| crystal | system | functional | remark | result |
|---|---|---|---|---|
| silicon (001) (clean, 2x1 reconstruction) | band of the Si-H stretch of SiH bonded to three Si (one mode per cell) at the reacting site after the step SiH3Cl(g) → SiH2Cl* + H* (at the two atoms of one dimer (bare Si and bare Si)), 2.4 nm² supercell | r²SCAN+rVV10 | the product may have lower forms | average length of the stretching bonds 1.492 Å; Cartesian IFC between the bonded atoms in the bond direction 16.1 eV/Å² |
| (101) surface of α-cristobalite SiO2 with 4.9 Q³ silanols/nm² | band of the Si-O stretch of O bonded to Hf and Si (mixed with the symmetric Hf-O stretch of O bonded to Hf and Si; the higher in wavenumber of 2 such; one mode per cell) at the reacting site after the step Hf-O-H* + SiCl4 → Hf-O-SiCl3* + HCl (earlier: HfCl4 binds at O-H and loses Cl as HCl, then H2O replaces the grafted group's Cl with OH, releasing HCl (three times)), 1.6 nm² supercell | r²SCAN+rVV10 | the product may have lower forms | average length of the stretching bonds 1.608 Å; Cartesian IFC between the bonded atoms in the bond direction 26.8 eV/Å²; contrib. of named motion to band 52 % |